DFT results

tetragonal TiMgLi2O4 (I-4m2) by DFT (r2SCAN) (remark: the crystal is unstable) → anodic limit vs. Li 3.37 V, reduction potential vs. Li 0.86 V, voltage window width ΔV (vs. Li) 2.51 V
Li2VO2(PO4) (Pna21) by r²SCAN+U → anodic limit vs. Li 4.15 V, gravimetric capacity from lithium released in the initial oxidation step 279 mAh/g, gravimetric lithium storage capacity in the initial reduction step 47 mAh/g
monoclinic VLiO2F2 (P21/m) by r²SCAN+U (remark: the crystal is unstable) → anodic limit vs. Li 4.34 V, reduction potential vs. Li 4.12 V
Li2VO2(AsO4) (Pna21) by r²SCAN+U (remark: the crystal is unstable) → anodic limit vs. Li 3.99 V, reduction potential vs. Li 4.00 V